First-principles data

vdW bilayer of In2S3 with α-In2Se3-type layers stacked AbBcA BaCcB and their four-coordinate sides pointing away from each other, layers pressed together at 2 GPa, registry given from bottom to top, anions as capital letters by DFT (LDA) (remark: not checked against measurements; a layer's own planes slip at some shifts, so it may keep its form only by symmetry) → perpendicular distance between facing atomic planes of neighbouring layers 2.519 Å, electrostatic potential of the top vacuum region relative to the bottom one 30.6 mV, rigid-layer shear (C) mode frequency 22.9 1/cm, interlayer breathing mode frequency in the rigid-layer approximation 38.8 1/cm, ΔV (electrostatic potential averaged over atomic sites, top layer − bottom layer) 29.8 mV
a bilayer of MoSSe (Se-Mo-S from the bottom) on MoSSe (S-Mo-Se from the bottom) in AbA BcB stacking, under a vertical pressure of 2 GPa, sites lettered from the bottom, anions in capitals by r²SCAN+rVV10 (remark: not checked against measurements) → perpendicular distance between facing atomic planes of neighbouring layers 3.086 Å, electrostatic potential of the top vacuum region relative to the bottom one -58.0 mV, rigid-layer shear (C) mode frequency 23.2 1/cm, interlayer breathing mode frequency in the rigid-layer approximation 41.9 1/cm, energy separation of the two uppermost valence bands at the K point 69 meV, ΔV (electrostatic potential averaged over atomic sites, top layer − bottom layer) -54.5 mV
an antiparallel bilayer of WGe2N4 in AbBcBbA BaAcAaB stacking, sites lettered from the bottom, anions in capitals by rev-vdW-DF2 (remark: not checked against measurements) → perpendicular distance between facing atomic planes of neighbouring layers 2.802 Å, rigid-layer shear (C) mode frequency 18.4 1/cm, interlayer breathing mode frequency in the rigid-layer approximation 25.5 1/cm
a bilayer of GaSe-type GaInS2 (S-In-Ga-S from the bottom) on SnS2 in AbC AbbA stacking, sites lettered from the bottom, anions in capitals, strained to a common lattice by optB86b-vdW (remark: not checked against measurements) → perpendicular distance between facing atomic planes of neighbouring layers 2.966 Å, electrostatic potential of the top vacuum region relative to the bottom one 404.8 mV, rigid-layer shear (C) mode frequency 17.6 1/cm, interlayer breathing mode frequency in the rigid-layer approximation 29.4 1/cm